DFT results

atomic O adsorbed on bare Re(0001), coverage 0.95 per nm² | vdW-DF2 | shortest bond from adsorbate O to surface Re 2.07 Å